DFT results

DFT-HSE06 gives Ba on Hf's site next to Ti on Hf's site in monoclinic HfO2 (space group P21/c) (charge -1, spin 1/2, about C1 symmetry, nucleus: Ti with 6 O at 1.85 to 2.18 Å, part of the defect, 2.97 Å from the atom with the most spin) (remark: not checked against measurements; this charge is never the stable one) a quadrupole coupling eQVzz/h of ⁴⁷Ti of -28.0 MHz and a field-gradient asymmetry η of 0.05.